Computed values

With r2SCAN+rVV10, we obtain for anatase TiO2 with 2 Mg for Ti and 4 Sb for Ti in 12 formula units (lowest arrangement found, stress-free, space group P-1) (remark: not checked against measurements) an average bond length d_av of Mg of 2.049 Å, an effective coordination number of Mg of 5.9, an average bond length d_av of Ti of 1.947 Å, an effective coordination number of Ti of 5.7, an average bond length d_av of Sb of 1.972 Å and an effective coordination number of Sb of 6.

With r2SCAN+rVV10, we obtain for w-Zn₀.₆₇Mg₀.₃₃O with 2.08% S on the anion sublattice (stress-free, one quasi-random Zn32Mg16O47S cell) an average first-shell bond length of Mg of 1.965 Å.